Computed values

Calculations on the point defect Sb_{S} (next to 3 Cd and 1 Hg) in Cd5HgS2Se4 (P3) (doped with 25% antimony) with DFT (r2SCAN) yield a cell parameter a of 7.454 Å, a c lattice constant of 7.106 Å, an average distance from the dopant site to its 4 nearest neighbors of 2.743 Å and a relative change in mean atomic volume of 2.619 %.
Calculations on CaCu11Si (P-1) with DFT (r2SCAN) yield a cell parameter a of 4.743 Å, a cell length b of 6.369 Å and a c lattice constant of 6.408 Å.
With DFT-PBEsol, we obtain for Mn substituting for Si in ZnSiO3 (Ibam) (1 in 8) a ΔE_sub of 4.8 eV.
With hybrid DFT (HSE06), we obtain for a neutral Au interstitial in AcAuAsH (P3m1) (32-atom cell) a theoretical energy separation between the highest filled and lowest empty states of 0.000 eV.
Calculations on the BaHfP2 (11-20) surface (R-3m) (d_slab = 3.9 Å) with HSE12 (remark: doubtful: this k-mesh is coarse for a metal) yield an electron affinity (EA) of 2.3 eV.
With DFT (r2SCAN), we obtain for the neutral point defect Mn_{Zr} in MnSb2Sc3Zr3 (P-62m) (27-atom supercell) a density of states within about 0.4 eV of the Fermi energy of 0.747 states/eV per atom, a degree of spin polarisation around EF of 25.67 %, a net magnetic moment of the simulation cell (spin only) of 8.664 Bohr magnetons and a maximum local spin moment of 4.078 Bohr magnetons.
Calculations on GePdY2 (Amm2) with HSE12 yield a density of states within about 0.2 eV of the Fermi energy of 0.298 states/eV per atom and a mean Fermi velocity ⟨vF⟩ of 4.761 10⁵ m/s.
With hybrid DFT (HSE06), we obtain for NiPdSnZr (F-43m) a theoretical band-gap energy of 0.0 eV.
Calculations on the (10-10) surface of Zr6CO2 (P-31m) (9.7 Å film) with r2SCAN+rVV10 yield a workfunction of 3.2 eV.
Calculations on the point defect Cu_{Zn} in La3SrZn2 (P4/mmm) (on 1 of 8 sublattice sites) with HSEsol (remark: doubtful: the run may have ended in a false, metastable or unconverged electronic or spin state) yield a degree of spin polarisation around EF of 9.56 %, a net magnetic moment of the simulation cell (spin only) of 4.306 Bohr magnetons and a maximum local spin moment of 0.193 Bohr magnetons.
With DFT (r2SCAN), we obtain for AuSbSn2 (R3m) (remark: doubtful) a density of states within about 0.4 eV of the Fermi energy of 0.495 states/eV per atom.
Calculations on the point defect Br_{O} (site 4 of 4) in O4TiV (P21/m) (on 1 of 16 sublattice sites) with DFT-PBEsol yield a net magnetic moment of the simulation cell (spin only) of 5 Bohr magnetons and a maximum local spin moment of 1.125 Bohr magnetons.